We ran DFT-LDA on MoWS3Te (Cm, #8) and found that its harmonic average of the effective mass of holes over crystal directions is 0.985 m_0.

When CaUO4 (R-3m) is calculated with HSE (remark: doubtful), the harmonic average of the effective mass of holes over crystal directions is 1.664 m_0.

We ran DFT-LDA on Ag2SrTe2 (I4/mmm, #139) and found that its harmonic average of the effective mass of holes over crystal directions is 0.368 m_0, its modulus of rigidity (Hill average) is 18.67 GPa, its isotropic Young's modulus in the Voigt–Reuss–Hill (VRH) scheme is 50.49 GPa, its elastic stiffness c11 is 94.07 GPa and its elastic stiffness c12 is 30.52 GPa.

When SnGeSi4N8 (Pm, #6) is calculated with r2SCAN+rVV10 (remark: doubtful), the harmonic average of the effective mass of holes over crystal directions is 1.403 m_0.

We ran GGA-PBEsol on InAl3As2Sb2 (R3m) and found that its harmonic average of the effective mass of holes over crystal directions is 0.140 m_0, its modulus of rigidity (Hill average) is 30.20 GPa, its isotropic Young's modulus in the Voigt–Reuss–Hill (VRH) scheme is 77.11 GPa, its elastic stiffness c11 is 102.8 GPa and its elastic stiffness c12 is 36.89 GPa.

We ran GGA-PBEsol on Cs2SrMgBi2 (P-4m2) (remark: doubtful) and found that its harmonic average of the effective mass of holes over crystal directions is 0.793 m_0.

When Ca4CdO5 (C2/m, #12) is calculated with r²SCAN (remark: doubtful), the harmonic average of the effective mass of holes over crystal directions is 1.840 m_0.

When VZn2AcN4 (I-42m, #121) is calculated with r²SCAN, the harmonic average of the effective mass of holes over crystal directions is 0.696 m_0.

When GaAl3Mg2O8 (Cm, #8) is calculated with EV93, the harmonic average of the effective mass of holes over crystal directions is 2.446 m_0.

When Ga6N5P (R3, #146) is calculated with TASK, the harmonic average of the effective mass of holes over crystal directions is 0.528 m_0 and the median optical excitation energy is 7.872 eV.

When a sheet of BiTe2 (C2/m, #12) (2L) is calculated with r2SCAN+rVV10, the harmonic average of the effective mass of holes over crystal directions is 0.188 m_0.

We ran r²SCAN on Cu2HgGeS3Te (Cm) (remark: doubtful: the gap is so narrow that the bands may be inverted) and found that its harmonic average of the effective mass of holes over crystal directions is 0.782 m_0.

We ran r²SCAN on Sc2Te3 (scandium(III) telluride) (R-3c, #167) and found that its harmonic average of the effective mass of holes over crystal directions is 0.189 m_0.

When Zn3TeSe2 (I212121) is calculated with EV93 (remark: doubtful), the harmonic average of the effective mass of holes over crystal directions is 0.413 m_0.

We ran TASK on SrLaBiZrO6 (R3) and found that its harmonic average of the effective mass of holes over crystal directions is 1.904 m_0.

We ran r2SCAN+SOC on NbRbFr2Te4 (I-42m, #121) and found that its harmonic average of the effective mass of holes over crystal directions is 1.109 m_0.